{"compound": "ZrSi2", "space_group": "Cmcm", "system": "dissolved Cu, rich limits set by the pure elements or spontaneous vacancies, ignoring other compounds", "method": "DFT-r2SCAN", "remark": "this method missed its lab check", "equilibrium E_a for Zr-vacancy-assisted diffusion from the ground-state site, Zr-rich [eV]": 10.49, "equilibrium activation energy for diffusion by the Si vacancy mechanism, relative to its most stable site (Zr-rich limit) [eV]": 1.47, "equilibrium activation energy for diffusion by the Zr vacancy mechanism, relative to its most stable site (Si-rich limit) [eV]": 6.53, "equilibrium E_a for Si-vacancy-assisted diffusion from the ground-state site, Si-rich [eV]": 2.27}